First-principles data

Formula  Case  Functional  Remark  Bader charge of Zn (ground state) [e]  Bader charge of Zn (with the core hole, counting its charge) [e]
bare a-InGaZnO4  surface Zn atom (bonded to 3 O, and to C and Zn of the adsorbate; 1.5 Å below the adsorbate-free surface's top heavy atom) beside intact adsorbed ZnMe2, at a coverage of 0.86/nm²  r2SCAN on r2SCAN+rVV10 geometries  one small patch, and a learned potential made the glass; at best metastable, as a reacted form is lower  1.21  1.78